First-principles data

Task: estimate the r²SCAN result for orthorhombic ordered In0.4Ga0.6N (Pna21).
Answer: net magnetic moment μ 0.0 Bohr magnetons per atom

Q: What does r²SCAN give for tetragonal manganese gallium arsenide MnGa3As4 (I-42m)?
A: The E_form is -0.3 eV atom⁻¹.

Task: estimate the r²SCAN result for orthorhombic strontium platinum telluride Sr3PtTe4 (Pmn21).
Answer: D_calc 5.96 g/cm³, decomposition energy ΔEd (compound minus competing phases) 50 meV atom⁻¹, E_coh per atom 4.09 eV atom⁻¹ and electronic DOS g(EF) 0.10 per eV per atom

Task: estimate the r²SCAN+D4 result for cubic AgAl4GeSb3 (P-43m).
Answer: mean atomic volume 26 A^3/atom

Task: estimate the r²SCAN result for tetragonal Ba3Sc2V2As2O5 (I4/mmm).
Answer: mean atomic volume 18 A^3/atom

Q: What does r²SCAN+rVV10 give for orthorhombic PO2F (P212121)?
A: The shear modulus is 21 GPa and the E-modulus is 49 GPa.

Task: estimate the r²SCAN result for a (021)-oriented orthorhombic BaZnSb2Te5 surface (Cmcm).
Answer: γ_surf 0.2 J m-2

Task: estimate the r²SCAN+rVV10 result for monoclinic ruthenium indium antimonide Ru2InSb5 (Pc).
Answer: E_form -0.2 eV atom⁻¹

Q: What does r²SCAN give for orthorhombic zirconium aluminum carbide Zr5Al3C2 (Cmcm)?
A: The mean atomic volume is 17 A^3/atom.

Q: What does r²SCAN give for YHfGe2N5 (P21/m)?
A: The E_form is -0.9 eV atom⁻¹.

Task: estimate the HSE06+D3 result for orthorhombic neodymium titanium telluride NdTiTe3 (Pnma).
Answer: mean atomic volume 26 A^3/atom

Q: What does r²SCAN+U give for PbNi2HfO6 (R3)?
A: The net magnetic moment μ is 0.0 Bohr magnetons per atom.